Simulation summary

α-cristobalite SiO2(101) with 4.9 single silanols per nm², O atom (in C7H17HfN2O2; bonded to C and Hf; one of 2 alike) of the adsorbed product of the step O-Hf(NEtMe)3* + HCOOH → O-Hf(NEtMe)2(O2CH)* + HNEtMe (earlier: Hf(NEtMe)4 binds at O-H and loses NEtMe as HNEtMe), coverage 0.61 per nm²
functional: r2SCAN ΔSCF on r2SCAN+rVV10 geometries
remark: not checked against measurements; the product may have lower forms
initial-state term of ΔE_B(O 1s) relative to O attached to C in HCOOH gas: 1.16 eV

bare GaN(10-10), O atom (bonded to O, and to N of the surface) of intact adsorbed O3, coverage 1.01 per nm²
functional: r2SCAN ΔSCF on r2SCAN+rVV10 geometries
remark: not checked against measurements; at best metastable, as a reacted form is lower
initial-state contribution to the O 1s core-level shift relative to O bonded to O in gas-phase O3: -0.87 eV